Simulation summary

When technetium on the gallium site in beta-gallium oxide (charge +2, spin 1, on the Ga site with 6 O at a mean 2.00 Å, about C1 symmetry, nucleus: Ga with 4 O at 1.81 to 1.93 Å, 3.4 Å from the atom with the most spin) is calculated with DD-PBE0 on HSE06 geometries, the quadrupole coupling eQVzz/h of ⁶⁹Ga is 36.7 MHz and the net spin on the atom (in its Voronoi cell) is 0.007 electrons.
When the Mn<sub>Ga</sub>–Sn<sub>Ga</sub> complex in GaN (charge 0, spin 5/2, about C1 symmetry, nucleus: Ga with 4 N at 1.90 to 1.96 Å, 3.17 Å from the atom with the most spin, mean of 2 alike) is calculated with r2SCAN on HSE06 geometries, the quadrupole coupling eQVzz/h of ⁶⁹Ga is -10.6 MHz and the net spin on the atom (in its Voronoi cell) is 0.010 electrons.